DFT results

tetragonal Zr$_{2}$Cu, (110) surface, 4.5-Å-thick slab by r2SCAN meta-GGA → DOS within ~0.2 eV of E$_{F}$ 1.417 states/eV per atom
Ta$_{3}$C$_{2}$N (space group Ama2) by r2SCAN meta-GGA → density 13.46 g cm⁻³, average nearest-neighbour interatomic distance 2.117 Å, unit cell dimension a 5.910 Å, cell parameter along the b axis 9.233 Å, unit-cell parameter c 5.251 Å, average bond length from N to its 5 closest atoms 2.167 Å